crystal, system, method, remark, result
"aqueous conversion of [Au(C2H3N3)(H2O)3]³⁺ (square planar, singlet, ligand bound by 1 ring N, protonated at ring N) to [Au(C2H4N3)(OH)(H2O)2]³⁺ (square planar, singlet, ligand bound by 1 ring N, protonated at ring N ×2)", "balanced by liquid water; ligand, in any protonation state: 1,2,4-triazole", r2SCAN-D4/SMD//B3LYP-D4 with no outer waters, not checked against measurements, standard Gibbs free energy change at 25 °C -8.0 kJ/mol
"initially bare amorphous InGaZnO4, after adsorbing 6.9 H per nm²", "reaction 1/2 H2(g) → H(surface), 1.16 nm² cell", HSE06//r2SCAN+rVV10, "not checked against measurements; a rebuilt layer, which a real surface needn't reach; one patch of a glass that a learned potential made", "average reaction energy from zero to this coverage -0.52 eV; coverage-averaged reaction energy, 5.2 nm⁻² → this coverage -0.35 eV"
P segregant at the coincidence interface between Rh(111) and β-Si3N4(0001), "most compressed Rh site, solute density 1/1.56 nm⁻², coincidence cell 25:3, twist 30°, ε(Si3N4) = 2%, 2%", r²SCAN, "not checked against measurements; an idealized interface, with no sites tried inside the Si3N4", "dopant or impurity segregation energy, bulk Rh substitutional site as zero (negative if trapped) -0.77 eV"
"three-step thermal ALD of RhAl on the Al/Rh-terminated (110) surface of RhAl with Rh(acac)3, Al(CH3)3 and H2 pulsed in that order", "doses: 10 Pa for 2 s then 100 Pa for 10 s then 100 Pa for 10 s, with 5 s purges, acac: acetylacetonate", a mean-field microkinetic model on r2SCAN+rVV10//rev-vdW-DF2 (worse than guessing on published processes), "this model missed its lab check; the model has no sink for the precursor's carbon, so any that stays limits growth; the cycles deposit an excess of the co-reactant's metal, with solid Al2O3 favoured", net Al deposition per ALD cycle at 300 °C 4.9 atoms/nm²; net Rh deposition per ALD cycle at 300 °C 0.033 atoms/nm²; net Al deposition per ALD cycle at 400 °C 9.8 atoms/nm²; net Rh deposition per ALD cycle at 400 °C 0.12 atoms/nm²
gas-phase dissociative electron attachment e⁻ + SnMe3(CH2tBu) → SnMe2(CH2tBu)⁻ + CH3, -, r2SCAN-D4//ωB97X-D3(BJ), not checked against measurements, thermodynamic threshold (T = 0 K) 1.05 eV
the gas-phase dissociative electron attachment e⁻ + SiMe2(OSiMe3) → SiMe(OSiMe3)⁻ + CH3, -, r2SCAN-D4//ωB97X-D3(BJ), not checked against measurements, thermodynamic threshold (T = 0 K) 2.00 eV
B2 ZrOs, DFT-r2SCAN optimised crystal structure, PBEsol + Boltzmann transport with a constant relaxation time, the same calculation in r2SCAN missed its lab check on Hall coefficients for a constant mean free path, "295 K ordinary Hall coeff. (low field, − for electrons, + for holes) 4.65 ×10⁻¹⁰ m³/C"
the gas-phase dissociative ionization e⁻ + SiMe2F → SiMe2⁺ + F + 2 e⁻, -, B2GP-PLYP-D3(BJ)//ωB97X-D3(BJ), not checked against measurements, thermodynamic threshold (T = 0 K) 13.19 eV
perovskite SrTiO3/LaAlO3 (110) superlattice, "3 + 1 cation planes per period, cell relaxed to zero stress, P21/m", DFT-LDA, not checked against measurements, computed energy band gap 2.19 eV
T-phase (P42/nmc) Hf0.5Zr0.5O2 (101) film with 5 layers of metal ions and vacuum on both sides, "orientation given in the axes of a 3.6 × 3.6 × 5.2 Å cell, Hf planes alternating with Zr planes, 4 H2O per surface, in-plane cell area 45 Å²", r2SCAN on r2SCAN+rVV10 geometries, not checked against measurements; it may have no barrier to the lower form; sensitive to the arrangement of H; only metastable, absolute value of the vacuum-level discontinuity across the film 0.03 eV
gas-phase oxygen transfer Ir(acac)(CO) + N2O → IrO(acac)(CO) + N2, acac: acetylacetonate, PBE0-D3(BJ)//ωB97X-D3(BJ), the same calculation in ωB97M-V missed its lab check on transition metals' reaction enthalpies; strong spin-orbit coupling is left out, enthalpy of reaction at 298 K -203.0 kJ/mol
"B-doped layered hexagonal AlN (8.33% of cation sites, layers held flat)", "epitaxially strained to the (0001) plane of the wurtzite phase at +2% biaxial strain, single Al44B4N48 SQS", r2SCAN+rVV10, -, average Bader charge per Al atom 2.52 e; average Bader charge per B atom 2.29 e; average Bader charge per N atom -2.50 e
4H-SiC(0001) with each surface Si atom singly terminated by hydrogen, "gain peak (mostly the Si-H stretch of SiH bonded to three C; the lower in wavenumber of 2 such) in the infrared difference spectrum (after less before, reacting groups only, field normal to the surface, 20 cm-1 line width) of the step Si-H* + HfCl4 → Si-HfCl3* + HCl, cell area 1.0 nm²", r2SCAN+rVV10, the product may have lower forms, harmonic frequency ω 2006 cm^-1
clean (110) surface of molybdenum, "O atom (bonded to H and C, and to 2 Mo of the surface) of intact adsorbed EtOH, adsorbate coverage of 0.89 per nm²", r2SCAN ΔSCF on r2SCAN+rVV10 geometries, not checked against measurements, "core-level O 1s binding-energy shift (relative to O bonded to H and C in gaseous EtOH, after adding the adsorbate-free surface's work function) -0.33 eV; initial-state part of the O 1s shift (relative to O bonded to H and C in gaseous EtOH, after adding the adsorbate-free surface's work function) 3.38 eV; final-state (screening) part of the O 1s shift (relative to O bonded to H and C in gaseous EtOH, after adding the adsorbate-free surface's work function) -3.71 eV"
fragmentation of adsorbed Nb(CH3)Cl into NbCl and CH3 adspecies on Si-terminated NbSi2(10-12), -, harmonic transition-state theory on optB88-vdW//rev-vdW-DF2, the same calculation in rev-vdW-DF2 missed its lab check on barriers, "200 °C forward rate constant, log10(k/s⁻¹) 7.6; 300 °C forward rate constant, log10(k/s⁻¹) 8.6; 400 °C forward rate constant, log10(k/s⁻¹) 9.3; log10 of the reverse rate constant in s⁻¹ at 300 °C, per site at unit coverages 3.7"
atomic Cl adsorbed on amorphous Al2O3 with 7.2 F per nm², 0.90 adsorbates per nm², r2SCAN+rVV10, "one small patch, and a learned potential made the glass; the surface is metastable, as it has a lower form; a bond of the surface opens", sum of the net atomic Bader charges over the adsorbate -0.82 e; change in vacuum level on adsorption 0.39 eV; absolute net spin population of the adsorbate from Hirshfeld analysis 0.00 Bohr magnetons